{"formula": "substitutional defect Mo_Si in an unsupported MoSi₂N₄ sheet one monolayer thick", "xc": "dielectric-dependent range-separated hybrid r2SCAN", "remark": "such values missed their lab check", "(+/0) CTL above the VBM [eV]": 0.39, "donor ionization energy (+/0) [eV]": 2.45, "(+1/0) transition level referenced to vacuum [eV]": -5.63, "acceptor ionization energy (0/-) [eV]": 2.53, "(0/-) CTL below the CBM [eV]": 0.32, "(0/-1) transition level referenced to vacuum [eV]": -3.50}